First-principles data

MgB4 (space group #62), biaxially strained by -1.2% in the (100) plane by SCAN+rVV10 → mean electron effective mass 0.45 m_e
C7H5NO5 (space group #2), biaxially strained by -0.8% in the (100) plane by HSE06+D3 (remark: doubtful) → mean electron effective mass 2.99 m_e
Al2Ca3S5Se (space group #146) by GGA-PBEsol → mean electron effective mass 0.37 m_e
ordered Sn0.5Si2.5N4 (space group #216) by MVS → mean electron effective mass 0.45 m_e
CH7P7S4 (space group Pc) by DFT-LDA → mean electron effective mass 2.12 m_e
ordered In0.4Ga0.6P (space group #44), (100) biaxial strain, ε_∥ = +1.6%, ε_⊥ = 0 by GGA-PBEsol → mean electron effective mass 0.07 m_e
hexagonal LiO, biaxially strained by -4.5% in the (10-10) plane by HSE → mean electron effective mass 0.95 m_e
B1 NaF, (001) biaxial strain, ε_∥ = +1.6%, ε_⊥ = 0 by TASK → mean electron effective mass 0.62 m_e
AgNaBeSiSe4 (space group #5) by r²SCAN → mean electron effective mass 0.24 m_e
In2BN3 (space group P3m1) by GGA-PBEsol (remark: doubtful: the gap is so narrow that the bands may be inverted) → mean electron effective mass 0.06 m_e
C18H12N4 (space group #2) by BEEF-vdW → mean electron effective mass 1.50 m_e
La2CrAlO6 (space group P4/mmm) by mTASK (remark: not the ground state) → mean electron effective mass 0.60 m_e
ordered SrZr0.75Ti0.25O3 (space group #123), at a pressure of 2 GPa by r²SCAN → mean electron effective mass 0.76 m_e
PBr2 (space group #2) by optB86b-vdW → mean electron effective mass 1.07 m_e
MgZnSn2O6 (space group R3) by r²SCAN → mean electron effective mass 0.27 m_e
MoTa2O8 (space group #35) by r²SCAN (remark: doubtful) → mean electron effective mass 2.77 m_e
C6H5I2N (space group #19), biaxially strained by +2% in the (010) plane by rVV10 → mean electron effective mass 1.75 m_e
TlHBr2 (space group #140), applied [110]–[001] shear of +1.5% by HSEsol → mean electron effective mass 0.31 m_e
ZnCd5S3Se3 (space group #156), biaxially strained by -0.75% in the (10-10) plane by GGA-PBEsol → mean electron effective mass 0.09 m_e
Sr2MgH6 (space group P-3m1) by r²SCAN (remark: doubtful) → mean electron effective mass 0.42 m_e
ordered Cs0.5Na0.5Br (space group #129), biaxially strained by -0.75% in the (001) plane by HSE → mean electron effective mass 0.37 m_e
GaBa2O3Br (space group #129), at a pressure of 3 GPa by GGA-PBEsol → mean electron effective mass 0.35 m_e
RbBrCl2 (space group #166), (0001) biaxial strain, ε_∥ = +2%, ε_⊥ = 0 by DFT-LDA → mean electron effective mass 0.90 m_e
Al2Se3 (space group #33), under uniaxial strain of -1.6% in the [100] direction by GGA-PBEsol (remark: doubtful) → mean electron effective mass 0.41 m_e